Simulation summary

WC predicts that a neutral N vacancy (site 2 of 2) in NaAgN2O4 [Fdd2] (32-atom cell) has a computed ε(lowest unoccupied) − ε(highest occupied) of 0.447 eV.

r2SCAN0 predicts that a neutral I vacancy (site 2 of 5) in Cs2Hg3I8 (cesium mercury iodide) [Cm, no. 8] (supercell of 26 atoms) has a computed ε(lowest unoccupied) − ε(highest occupied) of 1.955 eV, a total spin moment per cell of 1 Bohr magnetons and a largest on-site spin moment of 0.293 Bohr magnetons.